Task: estimate the HSE06 result for Br on C's site in C in Fd-3m (remark: the host's gap may be too narrow).
Answer: (2+/3+) CTL above the VBM 0.39 eV, (2+/3+) CTL below the CBM 4.91 eV, (+/2+) CTL above the VBM 1.52 eV, (+/2+) CTL below the CBM 3.78 eV, (0/+) CTL above the VBM 3.02 eV and (0/+) CTL below the CBM 2.27 eV

Task: estimate the harmonic transition-state theory on RPBE//rev-vdW-DF2 result for the reaction HBr* → Br* + H* on Si/Ti-terminated C54-TiSi2(131) (axes a < b < c) (remark: the saddle is mainly another motion than the bond's breaking; the reactant is unbound in this method, so this means little).
Answer: 200 °C forward rate constant, log10(k/s⁻¹) 13.0, 300 °C forward rate constant, log10(k/s⁻¹) 13.1 and 400 °C forward rate constant, log10(k/s⁻¹) 13.1

Q: What does LAK + Landauer transport give for the L12 Al3Sc(111) / 11 atomic planes of Ta-terminated rock-salt TaN(111) / L12 Al3Sc(111) junction (bottom layer first, near-coincidence cell with 4, 13 and 4 surface unit cells, strain no more than 2.1%, twist angles between neighbouring crystals' close-packed directions θ1 = 14°, θ2 = 14°, leads mutually twinned) (remark: the same calculation in r2SCAN missed its lab check on sharp joins of pure metals; an idealized interface)?
A: The AR is 4.46 fΩ m², the average electron reflection coefficient is 70.7 % and the ballistic Landauer conductance per unit area is 0.1585 ×10¹⁵ S/m².

Task: estimate the rev-vdW-DF2 result for the reaction cyclo[C(CH2CH3)(SiI3)CHCHCHCH]* → (EtCp)* + SiI3* on Ru/Si-terminated CsCl-type RuSi(110) (remark: not checked against measurements).
Answer: ΔE of reaction with adsorbates at infinite separation -1.98 eV

Q: What does r²SCAN on HSE06 geometries give for Cl_Si in diamond cubic Si in Fd-3m (charge +2, spin 1/2, about C2v symmetry, nucleus: Si with 3 Si at 2.33 to 2.35 Å and 1 Cl at 2.47 Å, 4.42 Å from the atom with the most spin, mean of 2 alike)?
A: The ∫(ρ↑ − ρ↓) dV over the atom's Voronoi cell is 0.078 electrons.

Q: What does r2SCAN give for a Ga atom (bonded to 5 O; 3.78 Å from the defect) at an O vacancy holding two H (charge 0; as two H on metals; the missing O was bonded to 2 Ga and 1 Zn; nearest metals Ga at 1.9 Å, Zn at 2.1 Å, Ga at 2.5 Å, Ga at 3.1 Å and Zn at 3.4 Å) in amorphous-phase InGaZnO4 (remark: not checked against measurements; a learned potential made the glass; with the core hole its sign may differ)?
A: The initial-state contribution to the Ga 1s binding energy shift from the average over Ga atoms in the defect-free film is 0.12 eV and the Ga 1s BE shift (initial state only, same atom, defective minus pristine) is -0.02 eV.

Task: estimate the r2SCAN result for an O atom (bonded to 3 In and 1 Ga; 3.64 Å from the defect) at interstitial H (charge +1; as a hydroxyl; nearest metals Zn at 2.5 Å, In at 2.7 Å, Zn at 2.8 Å, Ga at 3.0 Å and Zn at 3.0 Å) in a-In–Ga–Zn–O with cation ratio In:Ga:Zn = 1:3:2 (remark: such values missed their lab check; a learned potential made the glass; the sign means little, as η is near 1).
Answer: nuclear quadrupole coupling constant C_Q of ¹⁷O -2.62 MHz and EFG asymmetry parameter η 0.92

Task: estimate the ωB97M-V//ωB97X-D3(BJ) result for the gas-phase dissociative electron attachment e⁻ + MoBr → Mo⁻ + Br (remark: not checked against measurements; includes a large, rough spin-orbit shift).
Answer: Eth (thermochemical, 0 K) 2.59 eV

Q: What does r2SCAN give for Ga-doped Ge (Fd-3m, 2.0×10²⁰ cm⁻³, 0.463 at.% substitutional Ga) (periodically repeated neutral dopants, lattice constants fixed at the undoped r2SCAN values, no SOC, L-point conduction band edge) (remark: not checked against measurements)?
A: The rigid-band EV − EF of the undoped host at the same hole density is 0.153 eV and the rigid-band density of states at the Fermi level of the undoped host at the same hole concentration is 2.1e+21 per eV per cm³.

Q: What does r2SCAN give for a Ga atom (bonded to 4 O at 1.85 to 1.87 Å) in a-In–Ga–Zn–O with cation ratio In:Ga:Zn = 1:2:1 (quenched structure 4, no defects) (remark: such values missed their lab check; a learned potential made the glass)?
A: The quadrupole interaction constant C_Q of the ⁷¹Ga nucleus is 8.0 MHz and the EFG asymmetry parameter η is 0.46.

Q: What does PBE0-D3(BJ) give for the gas-phase reaction Sn(OEt)4 → SnH(OEt)3 + MeCHO (remark: not checked against measurements)?
A: The ΔH‡ (298 K), one step is 183.4 kJ mol⁻¹ and the one-step entropy change on activation at 298 K and 1 bar is -8 J/(mol K).

Task: estimate the HSE06 ΔSCF on r²SCAN geometries result for the F_C-V_C associate in 4H-SiC in P63mc (4H polytype, charge +1, on the C site with 4 Si at 1.89 Å and the C site with 4 Si at 1.88 to 1.90 Å, atom: Si with 1 F at 1.64 Å, 2 C at 1.83 Å and 1 Si at 2.43 Å, 1.6 Å from the defect) (remark: such values missed their lab check; the frozen core may make Si's shifts 10 to 20% too large).
Answer: Si 2p XPS chemical shift vs. the equivalent site in the defect-free crystal 0.62 eV and Si 2p XPS chemical shift vs. the mean of all silicon sites in the defect-free crystal 0.64 eV

Q: What does r²SCAN-D4//ωB97X-D3(BJ) give for the gas-phase ion-pair formation e⁻ + GaCl2(Me-amd) → GaCl(Me-amd)⁺ + Cl⁻ + e⁻ (Me-amd: N,N'-dimethylacetamidinato) (remark: not checked against measurements)?
A: The Eth (thermochemical, 0 K) is 7.03 eV.

Q: What does ωB97M-V//ωB97X-D3(BJ) give for dissociative electron ionisation of an isolated SeBr molecule (products: Se, Br⁺, 2 e⁻) (remark: not checked against measurements)?
A: The Eth (thermochemical, 0 K) is 13.95 eV.

Task: estimate the r²SCAN+rVV10 result for the etch step (*O)2SiF2 + HBr(g) → (*O)SiBrF2 + *OH (HBr breaking the Si-O back bond; once the site has reacted with 1 HF) on (101) surface of α-cristobalite SiO2 with a single-silanol density of 4.9 nm⁻² (computational cell spanning 1.63 nm² in the surface plane) (remark: not checked against measurements).
Answer: ΔE_ads prior to reaction (< 0 when bound) -0.44 eV, product energy relative to the separated reactants 0.25 eV and net energy change from non-interacting reactants to product at the preferred site among those tested 0.10 eV

Q: What does r²SCAN ΔSCF on r²SCAN+rVV10 geometries give for an F atom (bonded to Mo, and to Ir of the surface; one of 3 alike) of intact adsorbed MoF6 on bare (111)-oriented iridium surface (surface coverage 0.98 nm⁻²) (remark: its lab check passed, but had no case like this; partly dissociated, with a bond stretched by over 18%)?
A: The BE(F 1s) relative to the Fermi edge with single-line experimental calibration is 682.97 eV.